Calculated properties

formula	system	theory	result
Int2 (Si(OSiH3)F2-OSiH3 + H2SO4, Si–O cleavage, SiO2 cluster model, aq.)	3 further explicit waters, etchant at 1 mol/L, its parts already together, associative path; at this point: adduct	ωB97M-V/SMD//B3LYP-D4	WBI of the Si–O bond to the leaving group 0.39; intrinsic atomic orbital partial charge on the central silicon atom 1.98 e; IAO charge on the leaving O -0.83 e
second transition state in the aqueous cleavage of the Si-O bond of SiF2-O in the ring SiF2O(SiH2O)2 (a cluster model of strained SiO2) by OH⁻	3 further explicit waters, etchant at 1 mol/L, associative path; at this point: Si-O breaks	ωB97M-V/SMD//B3LYP-D4	WBI of the Si–O bond to the leaving group 0.19; intrinsic atomic orbital partial charge on the central silicon atom 2.00 e; IAO charge on the leaving O -1.04 e
second transition state in the aqueous cleavage of the Si-O bond of Si(SiH3)3-OH (a cluster model of silicon) by HF2⁻	3 further explicit waters, etchant at 1 mol/L, associative path; at this point: Si-O breaks and H transfer	ωB97M-V/SMD//B3LYP-D4	WBI of the Si–O bond to the leaving group 0.36; intrinsic atomic orbital partial charge on the central silicon atom 0.54 e; IAO charge on the leaving O -0.78 e
the first intermediate in the aqueous cleavage of the Si-O bond of SiF-O at a corner of the cage Si4O6, whose other corners bear H (a cluster model of SiO2) by acid hydrolysis with H3O⁺	3 further explicit waters, etchant at 1 mol/L, associative path; at this point: adduct	ωB97M-V/SMD//B3LYP-D4	WBI of the Si–O bond to the leaving group 0.66; intrinsic atomic orbital partial charge on the central silicon atom 1.94 e; IAO charge on the leaving O -1.02 e
third transition state in the aqueous cleavage of the Si-O bond of Si(NHSiH3)2(OH)-OSiH3 (a cluster model of silicon oxynitride) by H3PO4	3 further explicit waters, etchant at 1 mol/L, associative path; at this point: Si-O forms	ωB97M-V/SMD//B3LYP-D4	WBI of the Si–O bond to the leaving group 0.67; intrinsic atomic orbital partial charge on the central silicon atom 1.80 e; IAO charge on the leaving O -1.02 e; Si-O Wiberg bond order (forming bond) 0.06
fourth transition state in the aqueous cleavage of the Si-O bond of SiF3-OSi(OH)2F (a cluster model of SiO2) by HF2⁻	3 further explicit waters, etchant at 1 mol/L, associative path; at this point: Si-O breaks	ωB97M-V/SMD//B3LYP-D4	WBI of the Si–O bond to the leaving group 0.05; intrinsic atomic orbital partial charge on the central silicon atom 2.08 e; IAO charge on the leaving O -0.93 e
second intermediate in the aqueous cleavage of the Si-O bond of SiH-O at a corner of the cage Si4O6, whose other corners bear H (a cluster model of hydrogen silsesquioxane) by water (helped by H3PO4)	3 further explicit waters, etchant at 1 mol/L, associative path; at this point: adduct	ωB97M-V/SMD//B3LYP-D4	WBI of the Si–O bond to the leaving group 0.53; intrinsic atomic orbital partial charge on the central silicon atom 1.55 e; IAO charge on the leaving O -1.00 e
first intermediate in the aqueous cleavage of the Si-O bond of Si(OSiH3)F2-OSiH3 (a cluster model of SiO2) by water (helped by H2SO4)	3 further explicit waters, etchant at 1 mol/L, its parts already together, associative path; at this point: adduct	ωB97M-V/SMD//B3LYP-D4	WBI of the Si–O bond to the leaving group 0.67; intrinsic atomic orbital partial charge on the central silicon atom 1.98 e; IAO charge on the leaving O -1.00 e